First-principles data

rMS-RPBEl predicts that Co substituting for Ti in Ti2AlN (P63/mmc) (1 in 16) (remark: doubtful: it includes the strain energy of another functional's geometry) has an energy of substitution of 2.54 eV. GGA-PBEsol predicts that Ag_Au in YAuSi (P31m) (on 1 of 9 sublattice sites) has a DOS within ~0.4 eV of EF of 0.232 states/eV per atom. HSE gives Rh3Sn4 (R-3m) a DOS within ~0.2 eV of EF of 0.342 states/eV per atom. HSE gives Au5In2Sb2(11-20) (P-3m1) (4.1 Å thick film) a calculated band-gap energy of 0.00 eV.